First-principles data

- 4H-SiC, Na-on-Si substitution (Na(Si)), 4H polytype, quasi-cubic (k) Si site, charge -3: HSE06 (partly with r2SCAN force constants) + T-matrix (remark: not checked against measurements; the defect's scattering is probably a little low; a weak resonance can come from the cell's size; from a small supercell, whose images affect the defect strongly) phonon frequency at the scattering resonance 6.1 THz